| formula | space group | system | functional | result |
|---|---|---|---|---|
| marcasite-type iron diselenide | - | - | DFT-PBEsol | lowest optical phonon at the zone centre (negative if imaginary) 149.4 cm⁻¹ |
| CoAgCu | P3m1 | - | MACE-MPA-0 (machine-learned potential) | elastic constant C44 34.81 GPa |
| Bi2InSbTe6 | - | isolated sheet | HSE03 | theoretical smallest direct gap 1.132 eV |
| Fe2PtNi9 | P4/mmm | (001) biaxial strain, ε = +1% | DFT-PBEsol | volume 11.0 Å³/atom |
| NiHgF3 | Pm-3m | ferromagnetic order | DFT (LDA) | net moment 0.37 μB/atom |
| Si2CO6 | C2 | - | HSE06@PBE | theoretical smallest direct gap 8.234 eV |
| BaTaO3 | Pm-3m | - | DFT-PBE | lattice constant a 4.120 Å; density 8.697 g/cm³; mean distance to the nearest neighbour 2.231 Å; shortest distance from Ba to its first shell of neighbours 2.913 Å; longest distance from Ba to its first shell of neighbours 2.913 Å |
| Li2MgSb2O7 | I4/mmm | at 6 GPa | DFT-PBE | hole mass (harmonic mean over directions) 2.071 m_e |